Computed values

compound & case & method & remark & initial-state O 1s core-level shift (CLS) from the mean O binding energy in the defect-free film [eV] & initial-state chemical shift of the O 1s XPS binding energy from the same atom's defect-free value [eV] \\
\hline
amorphous gallium zinc oxide with an atomic Ga:Zn ratio of 1:2 & O atom (bonded to 1 Ga and 2 Zn; 3.34 Å from the defect) at an O vacancy (charge 0; the missing O was bonded to 1 Ga and 3 Zn; nearest metals Zn at 1.4 Å, Ga at 1.7 Å, Zn at 2.5 Å, Zn at 2.7 Å and Zn at 2.8 Å) & DFT-r2SCAN & not checked against measurements; a learned potential made the glass; with the core hole its sign may differ & -0.44 & -0.30 \\